First-principles data

| Crystal | Symmetry | Case | Theory | Remark | E_surf [J m⁻²] | expt. |
|---|---|---|---|---|---|---|
| hcp Ge | P63/mmc | (0001) surface, 10.0 Å film | PW91 | doubtful: it includes the strain energy of another functional's geometry | 0.39 | Ge (Fd-3m): surface energy 1.06 J/m² ({111} implied) |
| CSi3 | R3m | (11-20) surface, 4.9 Å film | PBEsol | - | 1.18 | - |
| ruthenium (0001) | - | 12.9 Å film | PBEsol | doubtful: it includes the strain energy of another functional's geometry | 3.02 | - |
| InScN2 | Cm | (010) surface, 3.5 Å film | PBEsol | - | 1.35 | - |
| rock-salt MgS | Fm-3m | (001) surface, 15.5 Å film | SCAN | - | 0.51 | - |
| ISi2Y3 (11-20) | P-3m1, No. 164 | 8.3 Å film | PBEsol | - | 1.20 | - |
| MgO2Zn (11-20) | R3m, No. 160 | 6.4 Å film | rigid-ion Morse (force field) | - | 1.28 | - |
| MoN2Zr (11-20) | P-6m2, No. 187 | 5.9 Å film | PBE | doubtful: it includes the strain energy of another functional's geometry | 2.09 | - |